Simulation summary

With HSE, we obtain for Sc₅Si₄ [C2/m] a V/N of 18.7 A^3/atom.